Computed values

Crystal & Case & Functional & Remark & Migration volume (positive if pressure raises the barrier) [Å^3] \\
\hline
monoclinic zirconia & silver diffusing interstitially, path: the lowest for long-range travel, charge +2 & PBEsol & a rival form or path lies close; not checked against measurements & 12.9 \\